With ωB97M-V/SMD//B3LYP-D4 with no outer waters, we obtain for aqueous [Sc(C2H5O7P2)(H2O)4] (pentagonal bipyramidal, singlet, ligand bound by 3 phosphoryl O, protonated at alcohol O and phosphoryl O; ligand, in any protonation state: 1-hydroxyethane-1,1-diphosphonate) a HOMO energy of -9.452 eV, a LUMO energy level (E_LUMO, potentially a diffuse state) of 0.449 eV, a continuum-model energy of solvation of -394.6 kJ/mol and an electric dipole moment of 29.94 D.
With ωB97M-V/SMD//B3LYP-D4 with no outer waters, we obtain for [Fe(C6H4O2)2]2- (solvent: water) (square planar, quintet, ligand bound by 4 phenolic O; ligand, in any protonation state: catecholate) a HOMO energy of -6.907 eV, a LUMO energy level (E_LUMO, potentially a diffuse state) of 1.023 eV, a continuum-model energy of solvation of -698.6 kJ/mol and a molecular dipole moment referenced to the center of mass of 0.02 D.
With ωB97M-V/SMD//B3LYP-D4 with no outer waters, we obtain for the [Ti(C5H7O2)(H2O)4]2+ cation in aqueous media (octahedral, doublet, ligand bound by 2 carbonyl O; ligand, in any protonation state: acetylacetonate) a HOMO energy of -9.017 eV, a LUMO energy level (E_LUMO, potentially a diffuse state) of -0.131 eV, a continuum-model energy of solvation of -866.9 kJ/mol and a molecular dipole moment referenced to the center of mass of 14.12 D.
With ωB97M-V/SMD//B3LYP-D4 with no outer waters, we obtain for Au(C2H4NO2)(OH)⁻ (aq) (linear, singlet, ligand bound by 1 amine N; ligand, in any protonation state: glycinate) a HOMO energy of -9.306 eV, a LUMO energy level (E_LUMO, potentially a diffuse state) of 1.042 eV, a continuum-model energy of solvation of -313.7 kJ/mol and a molecular dipole moment referenced to the center of mass of 13.00 D.